We ran WC on the (110) facet of W₂VSi₆ (Immm) (8.8 Å film) (remark: doubtful: it includes the strain energy of another functional's geometry) and found that its specific surface energy is 2.45 J m-2. When the (0001) surface of NbCo3 (P63/mmc) (6.2 Å film) is calculated with SevenNet-0 (machine-learned potential), the specific surface energy is 1.85 J m-2. When the (001) facet of CuNi (P4/nmm) (7.0 Å film) is calculated with EAM (force field), the specific surface energy is 2.24 J m-2. We ran DFT-PBEsol on the (110) surface of SrMgSe2 (P4/mmm) (14.8 Å film) and found that its specific surface energy is 0.23 J m-2. When the (110) facet of α-Fe (7.9 Å film) is calculated with DFT-PBE (remark: doubtful: it includes the strain energy of another functional's geometry), the specific surface energy is 2.54 J m-2. As measured, Fe (δ, Im-3m) has a mean surface energy of 1.91 J/m² (at melting point, in argon, zero creep). When the (110) facet of GaLiSe₂ (I-42d) (4.2 Å film) is calculated with MACE-MPA-0 (machine-learned potential), the specific surface energy is 0.27 J m-2. We ran DFT-PBE on the (11-20) facet of NiAs-type CrSb (3.9 Å film) (remark: doubtful: it includes the strain energy of another functional's geometry) and found that its specific surface energy is 0.66 J m-2. When the (110) surface of half-Heusler LiCdAs (F-43m) (4.5 Å film) is calculated with PBEsol+D3(BJ) (remark: doubtful: it includes the strain energy of another functional's geometry), the specific surface energy is 0.78 J m-2. We ran PW91 on the (0001) facet of hcp Ag (9.6 Å film) and found that its specific surface energy is 0.84 J m-2. When Ag (Fm-3m) is measured, the mean surface energy is 1.13 J/m². When the (110) surface of AgCd (Pm-3m) (7.0 Å film) is calculated with SevenNet-0 (machine-learned potential), the specific surface energy is 0.59 J m-2. When the (11-20) facet of PbTh (R-3m) (3.5 Å film) is calculated with r²SCAN+SOC (remark: doubtful: it includes the strain energy of another functional's geometry), the specific surface energy is 0.94 J m-2. We ran DFT-r2SCAN on the (11-20) facet of WNb₂CN₂ (P3m1) (4.4 Å film) (remark: doubtful: it includes the strain energy of another functional's geometry) and found that its specific surface energy is 3.34 J m-2. We ran PBE+D3(BJ) on the (110) facet of ordered Ba₀.₇₅Sr₀.₂₅ (Fm-3m) (3.4 Å film) (remark: doubtful: it includes the strain energy of another functional's geometry) and found that its specific surface energy is 0.44 J m-2. When the (100) facet of Ga₃NAs₂ (I-4m2) (5.7 Å film) is calculated with DFT-PBE, the specific surface energy is 0.59 J m-2. When the (110) facet of γ''-FeN (22.1 Å film) is calculated with DFT-PBEsol (remark: doubtful), the specific surface energy is 1.67 J m-2. When the (110) surface of Ti2N2O (Cmc21) (15.4 Å film) is calculated with DFT-PBEsol, the specific surface energy is 1.21 J m-2.